Simulation summary

| crystal | space group | theory | atomic volume [Å³ per atom] |
|---|---|---|---|
| MgIn3GeP5 | C2221, no. 20 | HSE06 | 24 |